Simulation summary

1. In3PtPd2Ti3 (#189): LAK (remark: doubtful: it includes the strain energy of another functional's geometry) ΔH_mix relative to TiPdIn (P-62m) and TiPtIn (P-62m) 7.062 meV/atom